DFT results

Formula & Symmetry & System & Functional & Remark & Atomic spin population (Voronoi partitioning) [electrons] \\
\hline
HfO2 & Pca21 & Sr on Hf's site next to a vacancy of O, charge +1, spin 1/2, on the O site with 3 Hf at a mean 2.10 Å, about C1 symmetry, nucleus: Hf with 7 O at 2.05 to 2.26 Å, 2.08 Å from the atom with the most spin & r²SCAN on HSE06 geometries & this charge is never the stable one; the electron may be partly the host's own & -0.012 \\